DFT results

- monoclinic Ge2V2O7 [C2/c]: r2SCAN+U percent change of axes for 1 percent of volume (a) 0.84, percent change of axes for 1 percent of volume (b) 0.06, percent change of axes for 1 percent of volume (c) 0.28
- tetragonal ErTi2Ga4 [I4/mmm]: r²SCAN percent change of axes for 1 percent of volume (a) 0.29, percent change of axes for 1 percent of volume (c) 0.42
- double perovskite Ca2MnWO6: r2SCAN+U percent change of axes for 1 percent of volume (a) 0.35, percent change of axes for 1 percent of volume (b) 0.29, percent change of axes for 1 percent of volume (c) 0.38
- monoclinic LaMoO4 [C2/c]: r2SCAN+U percent change of axes for 1 percent of volume (a) 0.38, percent change of axes for 1 percent of volume (b) 0.46, percent change of axes for 1 percent of volume (c) 0.30